Mo5Si3 [I4/mcm], Mo vacancy, site of multiplicity 16 and symmetry m..; r2SCAN + dilute-defect thermodynamics with r2SCAN vibrations (remark: this method missed its lab check on diffusion in compounds); log10 of the equilibrium defect concentration per lattice site at 400 °C in the stoichiometric crystal: -13.6; log10 c_eq (per lattice site) at 400 °C, Mo-rich by 0.2 at.%: -16.0; log10 c_eq (per lattice site) at 400 °C, Si-rich by 0.2 at.%: -10.9